According to r²SCAN+SOC, a germanium substitutional on carbon in Hf4SiC2 (P21/m) (on 1 of 8 sublattice sites) has an average DOS within approximately ±0.4 eV of the Fermi level of 0.385 states/eV per atom. According to BEEF-vdW, the (001) surface of NbRuP (Pnma) (10.7 Å film) (remark: doubtful: it includes the strain energy of another functional's geometry) has a surface energy γ of 2.66 J/m^2. According to HSE06 hybrid DFT, a neutral oxygen vacancy (10-fold site) in tribarium silicate (P-43m) (36-atom simulation cell) has a theoretical widest gap in the density of states around E_F of 3.713 eV and a theoretical ε(lowest unoccupied) − ε(highest occupied) of 0.363 eV. According to vdW-DF-C09, Ta2W4Mo(010) (Cm) (t_film = 6.7 Å) has a work function Φ of 4.56 eV. According to HSE06 hybrid DFT, Y5HfP6 (C2/m) has an average DOS within approximately ±0.4 eV of the Fermi level of 0.148 states/eV per atom. At the PBEsol+D3(BJ) level, BeAg2SnSe4 (I-42m) (remark: doubtful: it includes the strain energy of another functional's geometry) shows an E_f of -0.24 eV/atom. At the r²SCAN+SOC level, V substituting for Nb in NbMoRuC (P-6m2) (1 in 8) (remark: doubtful: it includes the strain energy of another functional's geometry) shows a substitution energy E_sub of -0.19 eV. According to optB88-vdW, BaMgAu2Zn2(10-10) (P-3m1) (t_film = 7.8 Å) has a work function Φ of 1.75 eV. According to DFT (PBEsol), LaAlTaNbO8 (P2) has an average volume per atom of 12.0 Å3/atom. At the r2SCAN meta-GGA level, YIrSn(001) (Pnma) (t_film = 8.0 Å) shows a surface energy γ of 1.44 J/m^2. According to DFT-LDA, a freestanding sheet of GaAlSeS (P3m1) (1-layer-thick film) has an E_f of -0.74 eV/atom. According to r²SCAN+D3(BJ), TaIrSi(001) (Pnma) (t_film = 3.6 Å) has a theoretical energy gap of 0.00 eV.